| Crystal | Space group | Method | Result |
|---|---|---|---|
| orthorhombic KTlCdGeTe4 | I222 | r2SCAN+rVV10 | EFG Vzz (Te) 47.5 ×10²¹ V/m²; tellurium electric field gradient (EFG) asymmetry parameter 0.52 |
| orthorhombic Ca5Sn2 | Ibam | DFT-r2SCAN | EFG Vzz (Sn) -3.75 ×10²¹ V/m²; tin electric field gradient (EFG) asymmetry parameter 0.43 |
| triclinic ZrSeSBr2 | P-1 | r2SCAN+rVV10 | EFG Vzz (S) 19.7 ×10²¹ V/m²; sulfur electric field gradient (EFG) asymmetry parameter 0.04; size of the S NMR quadrupolar coupling CQ 33.0 MHz; highest ν_NQR(S) 16.5 MHz |
| trigonal YScCo2Ge2 | P-3m1 | DFT-r2SCAN | EFG Vzz (Co) 5.69 ×10²¹ V/m²; cobalt electric field gradient (EFG) asymmetry parameter 0.00; size of the Co NMR quadrupolar coupling CQ 57.8 MHz; highest ν_NQR(Co) 12.4 MHz; EFG Vzz (Ge) 5.35 ×10²¹ V/m²; germanium electric field gradient (EFG) asymmetry parameter 0.00 |
| orthorhombic Hf2MoO4(PO4)2 | Pbcn | DFT-r2SCAN | EFG Vzz (Hf) -12.3 ×10²¹ V/m²; hafnium electric field gradient (EFG) asymmetry parameter 0.26; size of the Hf NMR quadrupolar coupling CQ 1001 MHz; highest ν_NQR(Hf) 213 MHz; EFG Vzz (Mo) 1.50 ×10²¹ V/m²; molybdenum electric field gradient (EFG) asymmetry parameter 0.45 |
| rhombohedral Y2InP | R-3m | r2SCAN+rVV10 | EFG Vzz (P) 0.50 ×10²¹ V/m²; phosphorus electric field gradient (EFG) asymmetry parameter 0.00 |
| trigonal Hf6C2N3 | P-31m | DFT-r2SCAN | EFG Vzz (Hf) -8.93 ×10²¹ V/m²; hafnium electric field gradient (EFG) asymmetry parameter 0.92; size of the Hf NMR quadrupolar coupling CQ 727 MHz; highest ν_NQR(Hf) 142 MHz; EFG Vzz (C) -0.68 ×10²¹ V/m²; carbon electric field gradient (EFG) asymmetry parameter 0.00 |
| tetragonal NaAcCr2O8 | I-4m2 | DFT-r2SCAN | EFG Vzz (Na) 0.187 ×10²¹ V/m²; sodium electric field gradient (EFG) asymmetry parameter 0.00; size of the Na NMR quadrupolar coupling CQ 0.470 MHz; highest ν_NQR(Na) 0.235 MHz; EFG Vzz (Ac) 0.64 ×10²¹ V/m²; actinium electric field gradient (EFG) asymmetry parameter 0.00 |
| Au4InSn2Bi | I4/mmm | DFT-r2SCAN | EFG Vzz (Bi) 12.2 ×10²¹ V/m²; bismuth electric field gradient (EFG) asymmetry parameter 0.00; size of the Bi NMR quadrupolar coupling CQ 125 MHz; highest ν_NQR(Bi) 20.8 MHz |
| Y2TiRh2 | C2/c | DFT-r2SCAN | EFG Vzz (Rh) 12.9 ×10²¹ V/m²; rhodium electric field gradient (EFG) asymmetry parameter 0.49 |
| monoclinic Ca2Si9B36C | Cm | DFT-r2SCAN | EFG Vzz (Ca) 2.09 ×10²¹ V/m²; calcium electric field gradient (EFG) asymmetry parameter 0.54; size of the Ca NMR quadrupolar coupling CQ 2.06 MHz; highest ν_NQR(Ca) 0.429 MHz; EFG Vzz (C) -1.23 ×10²¹ V/m²; carbon electric field gradient (EFG) asymmetry parameter 0.14 |
| Ta2Nb3Mo | Cmmm | DFT-r2SCAN | EFG Vzz (Mo) -1.21 ×10²¹ V/m²; molybdenum electric field gradient (EFG) asymmetry parameter 0.44; size of the Mo NMR quadrupolar coupling CQ 0.641 MHz; highest ν_NQR(Mo) 0.186 MHz |
| monoclinic Co5SbO8 | C2/c | r2SCAN+U | EFG Vzz (Sb) -2.27 ×10²¹ V/m²; antimony electric field gradient (EFG) asymmetry parameter 0.98; size of the Sb NMR quadrupolar coupling CQ 29.8 MHz; highest ν_NQR(Sb) 7.92 MHz |
| orthorhombic HfZr2Bi3 | Cmcm | r2SCAN+rVV10 | EFG Vzz (Hf) 6.69 ×10²¹ V/m²; hafnium electric field gradient (EFG) asymmetry parameter 0.17; size of the Hf NMR quadrupolar coupling CQ 545 MHz; highest ν_NQR(Hf) 116 MHz; EFG Vzz (Zr) -2.80 ×10²¹ V/m²; zirconium electric field gradient (EFG) asymmetry parameter 0.39 |
| orthorhombic YZr2Zn | Immm | DFT-r2SCAN | EFG Vzz (Zn) 1.97 ×10²¹ V/m²; zinc electric field gradient (EFG) asymmetry parameter 0.53; size of the Zn NMR quadrupolar coupling CQ 5.80 MHz; highest ν_NQR(Zn) 1.66 MHz |
| monoclinic Ni8GaSb2 | C2/m | DFT-r2SCAN | EFG Vzz (Ga) -3.56 ×10²¹ V/m²; gallium electric field gradient (EFG) asymmetry parameter 0.19; size of the Ga NMR quadrupolar coupling CQ 14.7 MHz; highest ν_NQR(Ga) 7.41 MHz; EFG Vzz (Sb) -9.92 ×10²¹ V/m²; antimony electric field gradient (EFG) asymmetry parameter 0.92 |
| orthorhombic SrAgScTe3 | Cmcm | r2SCAN+rVV10 | EFG Vzz (Sc) 1.32 ×10²¹ V/m²; scandium electric field gradient (EFG) asymmetry parameter 0.53; size of the Sc NMR quadrupolar coupling CQ 7.01 MHz; highest ν_NQR(Sc) 1.46 MHz |
| Ti2FeRh | P4/mmm | DFT-r2SCAN | EFG Vzz (Ti) -0.25 ×10²¹ V/m²; titanium electric field gradient (EFG) asymmetry parameter 0.00; size of the Ti NMR quadrupolar coupling CQ 1.51 MHz; highest ν_NQR(Ti) 0.323 MHz; EFG Vzz (Fe) 1.75 ×10²¹ V/m²; iron electric field gradient (EFG) asymmetry parameter 0.00 |
| tetragonal barium metatantalate | P4/mmm | DFT-r2SCAN | EFG Vzz (Ba) -0.22 ×10²¹ V/m²; barium electric field gradient (EFG) asymmetry parameter 0.00; size of the Ba NMR quadrupolar coupling CQ 1.25 MHz; highest ν_NQR(Ba) 0.624 MHz; EFG Vzz (Ta) 4.38 ×10²¹ V/m²; tantalum electric field gradient (EFG) asymmetry parameter 0.00 |
| SrIn2F6 | C2/c | DFT-r2SCAN | EFG Vzz (Sr) 2.26 ×10²¹ V/m²; strontium electric field gradient (EFG) asymmetry parameter 0.82; size of the Sr NMR quadrupolar coupling CQ 16.7 MHz; highest ν_NQR(Sr) 2.63 MHz; EFG Vzz (In) -20.6 ×10²¹ V/m²; indium electric field gradient (EFG) asymmetry parameter 0.55 |
| orthorhombic Cs2ZnSn3Se8 | P212121 | r2SCAN+rVV10 | EFG Vzz (Zn) 1.02 ×10²¹ V/m²; zinc electric field gradient (EFG) asymmetry parameter 0.15; size of the Zn NMR quadrupolar coupling CQ 3.00 MHz; highest ν_NQR(Zn) 0.897 MHz |
| trigonal K2GeS6O21 | P-3 | DFT-r2SCAN | EFG Vzz (Ge) 2.48 ×10²¹ V/m²; germanium electric field gradient (EFG) asymmetry parameter 0.00; size of the Ge NMR quadrupolar coupling CQ 11.7 MHz; highest ν_NQR(Ge) 1.96 MHz |
| Ge4Te3Se | R3m | r2SCAN+rVV10 | EFG Vzz (Te) 3.04 ×10²¹ V/m²; tellurium electric field gradient (EFG) asymmetry parameter 0.81; EFG Vzz (Se) -8.20 ×10²¹ V/m²; selenium electric field gradient (EFG) asymmetry parameter 0.00 |
| rhombohedral Rb2YZn3F12 | R-3m | DFT-r2SCAN | EFG Vzz (Rb) -0.62 ×10²¹ V/m²; rubidium electric field gradient (EFG) asymmetry parameter 0.00; size of the Rb NMR quadrupolar coupling CQ 2.00 MHz; highest ν_NQR(Rb) 0.999 MHz; EFG Vzz (Y) 9.95 ×10²¹ V/m²; yttrium electric field gradient (EFG) asymmetry parameter 0.00 |